orthorhombic HfO2(100)/amorphous SiO2 stack, O atom (bonded to 2 Si at 1.58 to 1.82 Å with an angle of 89°; 2.4 Å from the defect's centre; 2.3 Å into the amorphous SiO2 from the interface) at interstitial O (charge -2; 4.1 Å into the amorphous SiO2 from the interface) in a stack; PBEsol ΔSCF on HSE06 geometries (remark: atoms' shifts narrowly missed their lab check; one small model of the interface; atoms move off their sites; includes this model's interface dipole; not converged with the cell's size); core-level O 1s binding-energy shift (relative to the mean line inside the orthorhombic HfO2 without the defect): -1.13 eV; initial-state part of the O 1s shift (relative to the mean line inside the orthorhombic HfO2 without the defect): -2.30 eV
amorphous HfO2 on an amorphous In2O3 substrate, O atom (bonded to 2 In at 2.08 to 2.14 Å and 2 Hf at 2.21 to 2.33 Å; 1.0 Å into the amorphous HfO2 from the interface) in a stack; r2SCAN ΔSCF on HSE06 geometries (remark: atoms' shifts narrowly missed their lab check; one small model of the interface; includes this model's interface dipole); core-level O 1s binding-energy shift (relative to the mean line inside the amorphous In2O3): 0.34 eV
amorphous oxide with a metal composition of In:Ga:Zn = 5:1:3, O atom (of a hydroxyl; neighbours In at 2.14 Å (which has 5 O), In at 2.20 Å (6 O), In at 2.60 Å (5 O); H at 1.000 Å; 1.0 Å from the defect) at an O vacancy holding two H (charge +2; as one H on metal and a hydroxyl; the missing O was bonded to 3 In and 1 Zn; nearest metals In at 2.1 Å, In at 2.1 Å, In at 2.6 Å, Zn at 2.7 Å and In at 3.6 Å); LAK ΔSCF on r2SCAN geometries (remark: a learned potential made the glass; includes a lasting rearrangement of the glass; without the cell's charged background, about 0.2 eV higher per unit of positive charge); core-level O 1s binding-energy shift (relative to its element's mean in the defect-free film): 1.10 eV
HfZrO4 (Pc), vacancy of O next to interstitial H, polar orthorhombic phase, Hf and Zr in alternate (001) planes, charge -3, on the O site with 2 Zr at 2.04 to 2.16 Å and 1 Hf at 2.13 Å, atom: O with 2 Hf at 2.05 to 2.14 Å and 2 Zr at 2.05 to 2.85 Å, 4.0 Å from the defect; HSE06 ΔSCF on r2SCAN geometries (remark: such values missed their lab check); core-level O 1s binding-energy shift (relative to the same site in the perfect crystal): -0.83 eV; core-level O 1s binding-energy shift (relative to the mean over O's sites in the perfect crystal): -0.60 eV
rutile SnO2 (P42/mnm), Pd on Sn's site, charge 0, atom: O with 1 Pd at 2.02 Å and 2 Sn at 2.07 Å, 2.0 Å from the defect; r2SCAN ΔSCF (remark: such values missed their lab check); core-level O 1s binding-energy shift (relative to the perfect crystal): -0.13 eV; initial-state part of the O 1s shift (relative to the perfect crystal): 0.30 eV; final-state (screening) part of the O 1s shift (relative to the perfect crystal): -0.43 eV
amorphous Al2O3 between Mo(110) electrodes with 6.2 more O per nm², O atom (bonded to 3 Al at 1.74 to 1.92 Å; 3.1 Å from the defect's centre; 3.5 Å into the amorphous Al2O3 from the electrode's outer plane) at interstitial N (1.3 Å outside the electrode's outer plane) in a stack; LAK ΔSCF on r2SCAN geometries (remark: atoms' shifts narrowly missed their lab check; one small model of the interface; the stack has a lower, rebuilt form; includes a wider rearrangement of the stack; the shift's zero is unsure by a few tenths of an eV); core-level O 1s binding-energy shift (relative to the mean line 3 to 5.5 Å from the metal in the amorphous Al2O3 without the defect): -0.40 eV
Al2O3 on Al0.25Ga0.75N(0001), O atom (bonded to 3 Al at 1.77 to 1.81 Å; 5.4 Å into the amorphous Al2O3 from the interface at the Ga face (0001) of Al0.25Ga0.75N) in a stack; r2SCAN ΔSCF on HSE06 geometries (remark: atoms' shifts narrowly missed their lab check; one small model of the interface; the glass has partly ordered); core-level O 1s binding-energy shift (relative to the mean line inside the amorphous Al2O3): 0.44 eV
TiN(001)/a-HfO2/TiN(001) MIM structure with 5.2 added oxygen atoms per nm², O atom (bonded to 2 Hf at 1.96 to 1.97 Å with an angle of 132°; 0.8 Å from the defect's centre; 2.8 Å into the amorphous HfO2 from the electrode's outer plane) at an O vacancy (2.1 Å into the amorphous HfO2 from the electrode's outer plane) in a stack; PBEsol ΔSCF on r2SCAN geometries (remark: atoms' shifts narrowly missed their lab check; one small model of the interface; the stack has a lower, rebuilt form; includes a wider rearrangement of the stack; atoms move off their sites); core-level O 1s binding-energy shift (relative to the same atom without the defect): -0.76 eV; initial-state part of the O 1s shift (relative to the same atom without the defect): -0.56 eV; final-state (screening) part of the O 1s shift (relative to the same atom without the defect): -0.20 eV